Simulation summary

## (1 1 0) InRbTe2 surface (I4/mcm)
r2SCAN+rVV10 results
ionisation energy: 3.40 eV

## (1 0 1) Nb2Ca3O8 surface (I41/a)
r2SCAN results
ionisation energy: 6.42 eV